monoclinic Cl1 O3 Tc1 [P2_1/c, No. 14] by r²SCAN+rVV10 shifted to the HSE06 gap -> direct absorption onset at α = 1 μm⁻¹ 4.42 eV, computed offset of the absorption onset above the band gap 0.06 eV, direct absorption onset at α = 10 μm⁻¹ 4.49 eV, absorption coefficient at 589 nm from direct transitions 0.00 per μm, ideal PCE at 0.5 μm absorber thickness (direct transitions only) 0.0 %
Ca2MnZrO6 [P21/c] by r²SCAN+U shifted to the HSE06 gap -> direct absorption onset at α = 1 μm⁻¹ 3.73 eV, computed offset of the absorption onset above the band gap 0.06 eV, direct absorption onset at α = 10 μm⁻¹ 3.89 eV, absorption coefficient at 589 nm from direct transitions 0.00 per μm, ideal PCE at 0.5 μm absorber thickness (direct transitions only) 0.5 %
rhombohedral B2 K2 O6 Sn1 [R-3m, No. 166] by r²SCAN shifted to the HSE06 gap -> direct absorption onset at α = 1 μm⁻¹ 5.80 eV, computed offset of the absorption onset above the band gap 1.49 eV, direct absorption onset at α = 10 μm⁻¹ 6.74 eV, absorption coefficient at 589 nm from direct transitions 0.00 per μm, ideal PCE at 0.5 μm absorber thickness (direct transitions only) 0.0 %
triclinic C10H7ClN4O7 [P-1, No. 2] by r²SCAN+rVV10 shifted to the HSE06 gap -> direct absorption onset at α = 1 μm⁻¹ 3.77 eV, computed offset of the absorption onset above the band gap 0.05 eV, direct absorption onset at α = 10 μm⁻¹ 3.77 eV, absorption coefficient at 589 nm from direct transitions 0.00 per μm, ideal PCE at 0.5 μm absorber thickness (direct transitions only) 0.3 %
orthorhombic Ir1 K2 O2 Rb1 [Pnnm, No. 58] by r²SCAN shifted to the HSE06 gap -> direct absorption onset at α = 1 μm⁻¹ 2.77 eV, computed offset of the absorption onset above the band gap 0.02 eV, direct absorption onset at α = 10 μm⁻¹ 3.52 eV, absorption coefficient at 589 nm from direct transitions 0.00 per μm, ideal PCE at 0.5 μm absorber thickness (direct transitions only) 5.5 %
tetragonal At2 Ca1 Cl2 Cs2 [I4/mmm, No. 139] by r²SCAN shifted to the HSE06 gap + spin-orbit coupling -> direct absorption onset at α = 1 μm⁻¹ 3.91 eV, computed offset of the absorption onset above the band gap 0.11 eV, direct absorption onset at α = 10 μm⁻¹ 4.45 eV, absorption coefficient at 589 nm from direct transitions 0.00 per μm, ideal PCE at 0.5 μm absorber thickness (direct transitions only) 0.1 %
monoclinic C2 Li2 O6 V1 [P2_1/c, No. 14] by r²SCAN+U shifted to the HSE06 gap -> direct absorption onset at α = 1 μm⁻¹ 4.18 eV, computed offset of the absorption onset above the band gap 0.06 eV, direct absorption onset at α = 10 μm⁻¹ 4.47 eV, absorption coefficient at 589 nm from direct transitions 0.00 per μm, ideal PCE at 0.5 μm absorber thickness (direct transitions only) 0.0 %
triclinic Ca1 Hf7 O15 [P-1, No. 2] by r²SCAN shifted to the HSE06 gap -> direct absorption onset at α = 1 μm⁻¹ 5.88 eV, computed offset of the absorption onset above the band gap 0.18 eV, direct absorption onset at α = 10 μm⁻¹ 6.46 eV, absorption coefficient at 589 nm from direct transitions 0.00 per μm, ideal PCE at 0.5 μm absorber thickness (direct transitions only) 0.0 %